First-principles data

Sn2GeSiO8 in No. 82; SevenNet-l3i5+D3(BJ) (machine-learned potential); bulk modulus 179 GPa
Mg2STe in No. 156, (11-20) plane strained biaxially by +2%, remaining dimensions unchanged; PBE0@PBE; calculated smallest direct gap 2.864 eV
WMoO6, sheet; DFT-r2SCAN; calculated smallest direct gap 2.615 eV
ZnSiN2 in No. 156, uniaxially strained by +1.6% along [1-100], zero transverse strain; DFT-PBEsol; mean distance to the nearest neighbour 1.785 Å; shortest distance from Zn to its first shell of neighbours 1.943 Å; longest distance from Zn to its first shell of neighbours 2.096 Å